Ba$_6$SiGeO$_{10}$ (I-42m)
functional: DFT-PBEsol
a-axis lattice constant: 7.288 Å
c-axis length: 11.44 Å
mass density: 5.928 g/cc
⟨d$_{NN}$⟩: 2.143 Å

NaSc2CuO4 (C2/m, No. 12)
functional: DFT-PBE
a-axis lattice constant: 12.65 Å
unit-cell edge length b: 3.262 Å
c-axis length: 5.520 Å
mass density: 3.860 g/cc
⟨d$_{NN}$⟩: 1.992 Å
cell angle beta (conventional cell): 114.8 degrees

tetragonal Be$_{12}$Ti
functional: DFT-PBEsol
remark: doubtful: the k-mesh, or the interpolation on it, may be too coarse
a-axis lattice constant: 7.315 Å
c-axis length: 4.165 Å
measured: a = 7.35 Å (Mn12Th type)

TiPt$_3$SSe$_7$ (P3m1)
functional: PBE+D3(BJ)
a-axis lattice constant: 3.697 Å
c-axis length: 20.40 Å
mass density: 8.373 g/cc
⟨d$_{NN}$⟩: 2.511 Å

Mg$_2$GeSiN$_4$ (P2$_1$)
functional: DFT-PBEsol
a-axis lattice constant: 5.390 Å
unit-cell edge length b: 5.073 Å
c-axis length: 6.550 Å
mass density: 3.808 g/cc
⟨d$_{NN}$⟩: 1.853 Å
cell angle beta (conventional cell): 90.14 degrees

ZnS (P3m1), -1% (0001) biaxial strain
functional: DFT-PBEsol
a-axis lattice constant: 3.750 Å
c-axis length: 43.64 Å
mass density: 4.263 g/cc
⟨d$_{NN}$⟩: 2.308 Å
d$_{min}$(Zn–first shell): 2.308 Å
longest Zn bond length in the first coordination shell: 2.320 Å
measured: unstrained ZnS (phase not stated): density 4 g/cm³ (pigment)

CsTiCl3 (P63/mmc)
functional: DFT-PBE
a-axis lattice constant: 7.641 Å
c-axis length: 5.656 Å
mass density: 3.334 g/cc
⟨d$_{NN}$⟩: 2.750 Å

TaVWN$_3$ (Amm2), -1.2% [001] uniaxial strain
functional: DFT-r2SCAN
a-axis lattice constant: 2.813 Å
unit-cell edge length b: 2.872 Å
c-axis length: 14.62 Å
mass density: 12.87 g/cc
⟨d$_{NN}$⟩: 2.142 Å
d$_{min}$(Ta–first shell): 2.147 Å

Y$_2$Ga$_2$AlInN$_6$ (P1)
functional: DFT-PBE
a-axis lattice constant: 6.050 Å
unit-cell edge length b: 8.050 Å
c-axis length: 8.056 Å
mass density: 5.345 g/cc
⟨d$_{NN}$⟩: 2.011 Å
d$_{min}$(Ga–first shell): 1.935 Å

InSbSeTe2, sheet
functional: DFT-PBEsol
a-axis lattice constant: 4.151 Å
⟨d$_{NN}$⟩: 2.907 Å
vertical height h between the lowest and highest atoms: 6.746 Å

PbSeO$_3$, 2D sheet
functional: DFT-PBEsol
a-axis lattice constant: 5.873 Å
unit-cell edge length b: 6.729 Å
⟨d$_{NN}$⟩: 1.831 Å
vertical height h between the lowest and highest atoms: 2.627 Å
d$_{min}$(Se–first shell): 1.678 Å
longest Se bond length in the first coordination shell: 1.745 Å

InGaAlP$_3$ (Cm)
functional: DFT-r2SCAN
a-axis lattice constant: 13.14 Å
unit-cell edge length b: 3.957 Å
c-axis length: 5.612 Å
mass density: 3.832 g/cc
⟨d$_{NN}$⟩: 2.390 Å
cell angle beta (conventional cell): 115.3 degrees